Simulation summary

Crystal, Space group, Method, Remark, "Energy of mixing ΔE_mix (reference states: Pb4MgS5 and Pb4MgSe5, both in space group I4) [meV per atom]"
Pb4MgSeS4, I4/m, HSE, doubtful: it includes the strain energy of another functional's geometry, 5.608